Simulation summary

cobalt mononitride in F-43m by r²SCAN → volume 9.6 Å³/atom